Calculated properties

formula & space group & case & functional & remark & result \\
\hline
Cd2ZnTe2Se & Cmc21 & Cd vacancy, in the growth that favours it most & r2SCAN+rVV10 with HSE06 band edges & further charges may be stable & defect formation energy of the +2 charge state for E$_F$ at the valence band edge 1.53 eV; defect formation energy of the 0 charge state for E$_F$ at the valence band edge 1.80 eV; defect formation energy of the -1 charge state for E$_F$ at the valence band edge 2.15 eV; defect formation energy of the -2 charge state for E$_F$ at the valence band edge 2.88 eV \\
Al2O3 & Pna21 & Ti on Al's site, site 4a at 0.17 0.03 0 & r2SCAN with HSE06 band edges & - & ZPL position for hole capture by a center of charge 0 4.30 eV; lattice reorganization energy λ (h⁺ capture, initial q = 0) 1.22 eV; mean phonon energy ħω for hole capture at q = 0 89 meV; lower bound on the Huang–Rhys factor S for hole capture in charge state 0 13.7; ΔE$_b$ (classical, nonradiative hole capture, q = 0) 1.96 eV; PL peak position for radiative hole capture by the 0 charge state 3.09 eV \\
Bi$_4$Ta$_2$O$_{11}$ & #2 & (101) facet, terminated by 2 O (out of BiO$_2$) over Bi (out of BiO$_2$) and Bi & r²SCAN & - & surface energy γ 0.57 J m⁻² \\
LaNbO$_4$ (lanthanum niobate) & #88 & (112) facet, terminated by O over 2 O, from the bulk band edges & HSE & - & ionization potential 8.09 eV \\